DFT results

formula, space group, system, method, remark, E_a for diffusion at constant c_v [eV]
IrAl, "Pm-3m, cubic", "vacancy-assisted osmium migration, Ir-site substitutional–vacancy pair, vacancy also on the Ir site", optB86b-vdW on r²SCAN geometries, the same calculation in r2SCAN missed its lab check; an upper bound, 5.58